Crystal; Theory; Remark; E(substitutional Si) − E(most stable Si state there) [eV]; ΔE(Si_Al–V_Al) vs. the lowest-energy Si configuration there [eV]; Si interstitial(cy) energy relative to the Si ground-state configuration there [eV]
Si diffusion along the Σ11 (113)[1-10] symmetric tilt grain boundary in fcc Al; PBEsol; the same calculation in r2SCAN missed its lab check; 0.00; 0.66; 1.00